{"formula": "InBAs2", "sg": "P3m1, No. 156", "xc": "GGA-PBE", "average DOS within approximately ±0.2 eV of the Fermi level [states/eV per atom]": 0.168, "average band velocity magnitude at EF [10⁵ m/s]": 3.894}
{"formula": "LaLuAl2O6", "sg": "I-42m, No. 121", "case": "biaxially strained by +1% in the (001) plane", "xc": "SevenNet-l3i5 (machine-learned potential)", "atomic volume [Å3/atom]": 10.7}
{"formula": "fluorite titania", "xc": "PBE+U", "calculated VBM–CBM gap [eV]": 1.54, "observed": "TiO2 (phase not stated): band gap 3.2 eV"}
{"formula": "AlSb", "sg": "F-43m", "case": "+3% biaxial strain in the (001) plane, other dimensions held", "xc": "SevenNet-0 (machine-learned potential)", "E(ε) − E(0) [meV per atom]": 17.13, "average in-plane normal stress (+ tensile, − compressive) [GPa]": 2.845}
{"formula": "HfZrSnO6", "sg": "P3m1, No. 156", "xc": "HSE06", "calculated VBM–CBM gap [eV]": 3.77}
{"formula": "MgHf2O5", "sg": "Cmcm, No. 63", "case": "+2.25% axial strain in the [001] direction", "xc": "GGA-PBE", "CBM effective mass [m₀]": 0.47}
{"formula": "ordered In0.5Ga0.5As0.5Sb0.5", "sg": "R3m, No. 160", "case": "biaxially strained by -1.5% in the (0001) plane", "xc": "GGA-PBE", "a-axis length [Å]": 4.320, "c-axis lattice parameter [Å]": 21.87, "D_calc [g/cm^3]": 5.374, "mean nearest-neighbour distance [Å]": 2.638, "minimum distance from As to its nearest neighbors [Å]": 2.599, "longest As–neighbour distance in the first coordination sphere [Å]": 2.668}
{"formula": "In2GaAl3N6", "sg": "Cm", "case": "+1.5% biaxial strain in the (001) plane, other dimensions held", "xc": "GGA-PBE", "mean nearest-neighbour distance [Å]": 1.972, "minimum distance from In to its nearest neighbors [Å]": 2.131, "longest In–neighbour distance in the first coordination sphere [Å]": 2.211}
{"formula": "Cs2LiBiBr6", "sg": "Fm-3m", "case": "+1% uniaxial strain along [111]", "xc": "RPBE", "calculated VBM–CBM gap [eV]": 3.00}
{"formula": "PbZrO3 (PZO)", "sg": "Pm-3m, No. 221", "case": "at the lattice parameters of PbTiO3", "xc": "r²SCAN", "calculated direct band gap [eV]": 2.912}
{"formula": "L12 MgAg3", "case": "biaxially strained by +1% in the (001) plane", "xc": "EAM (force field)", "E(ε) − E(0) [meV per atom]": 0.462, "average in-plane normal stress (+ tensile, − compressive) [GPa]": 0.383}
{"formula": "FeN", "sg": "Fm-3m", "xc": "GGA-PBE", "remark": "not the ground state; doubtful", "average DOS within approximately ±0.2 eV of the Fermi level [states/eV per atom]": 1.309, "largest on-site spin moment [μ_B]": 1.988}
{"formula": "Au2AgIn", "sg": "P-6m2, No. 187", "xc": "PET-OMat-S (machine-learned potential)", "elastic constant C44 [GPa]": 22.25, "ν_VRH": 0.413}
{"formula": "cristobalite-type boron phosphate", "sg": "I-4, No. 82", "case": "biaxially strained by +2.25% in the (001) plane", "xc": "GGA-PBEsol", "remark": "without LO-TO splitting", "highest Γ-point phonon frequency [cm-1]": 1106}
{"formula": "Co2Ni6Si3Ge", "sg": "P3m1", "case": "at 10 GPa", "xc": "GGA-PBEsol", "average DOS within approximately ±0.4 eV of the Fermi level [states/eV per atom]": 0.598}
{"formula": "ordered CdS0.75Se0.25", "sg": "P3m1, No. 156", "xc": "GGA-PBE", "a-axis length [Å]": 4.245, "c-axis lattice parameter [Å]": 13.84, "D_calc [g/cm^3]": 4.803, "mean nearest-neighbour distance [Å]": 2.584, "minimum distance from Se to its nearest neighbors [Å]": 2.646, "longest Se–neighbour distance in the first coordination sphere [Å]": 2.687}
{"formula": "ScTaO4 (scandium tantalate)", "sg": "I-4m2, No. 119", "xc": "vdW-DF2", "calculated VBM–CBM gap [eV]": 2.52}
{"formula": "Zn3WN4", "sg": "Pmn21", "case": "-3.6% biaxial strain in the (100) plane", "xc": "GGA-PBEsol", "atomic volume [Å3/atom]": 11.7}
{"formula": "Ba2ZrTiO6", "sg": "Pmm2", "case": "at 4 GPa", "xc": "GGA-PBEsol", "a-axis length [Å]": 4.072, "lattice constant b [Å]": 8.055, "c-axis lattice parameter [Å]": 4.116, "D_calc [g/cm^3]": 6.270, "mean nearest-neighbour distance [Å]": 2.129, "minimum distance from Ti to its nearest neighbors [Å]": 1.835}
{"formula": "WTaS2Te2", "sg": "P3m1, No. 156", "xc": "r²SCAN+rVV10", "DOS at EF [states/eV per atom]": 0.715}
{"formula": "BaCaYTaO6", "sg": "F-43m, No. 216", "xc": "GGA-PBEsol", "CBM effective mass [m₀]": 0.59}
{"formula": "MnCuTe2", "sg": "P4/mmm", "xc": "PET-OMat-S (machine-learned potential)", "K0 [GPa]": 55}
{"formula": "TaWSe4", "sg": "P-6m2", "case": "on the lattice of TaWS4", "xc": "rev-vdW-DF2", "mean nearest-neighbour distance [Å]": 2.538, "avg. NN distance at the Se site (3 neighbors) [Å]": 2.538}
{"formula": "NiHg4", "sg": "Im-3m", "xc": "r²SCAN", "lowest Γ-point phonon frequency excluding acoustic modes (imaginary reported as negative) [cm-1]": 35.64}